| Formula | Space group | System | Functional | Remark | Electron effective mass m* [mₑ] | experiment |
|---|---|---|---|---|---|---|
| hafnium zirconium selenide (HfZr₂Se₆) | P-31c, No. 163 | (0001) biaxial strain, ε = +2% | rev-vdW-DF2 | doubtful: the gap is so narrow that the bands may be inverted | 0.52 | - |
| rubidium lutetium telluride (RbLuTe₂) | P6₃/mmc, No. 194 | - | GGA-PBEsol | - | 0.43 | - |
| Al2SSe2 | I41md | at 4 GPa | r²SCAN | - | 0.37 | - |
| Ge₃SnHf₂O₉ | P4/mmm, No. 123 | pressurized to 1.5 GPa | r²SCAN | doubtful | 0.30 | - |
| strontium calcium selenide (SrCa₅Se₆) | C2/m, No. 12 | - | r²SCAN | doubtful | 0.40 | - |
| CuAs2O4 | P42/mbc | +1.5% biaxial strain in the (110) plane | r2SCAN+D3(BJ) | doubtful | 3.67 | - |
| KTaO3 | Pm-3m | +2% biaxial strain in the (110) plane | r²SCAN | - | 0.44 | unstrained KTaO3 (perovskite, Pm-3m): electron mass = 0.8 m_e (density-of-states, Seebeck coefficient) |
| AsFCl₂ | Cm, No. 8 | pressurized to 2 GPa | HSE06+D3(BJ) | - | 0.74 | - |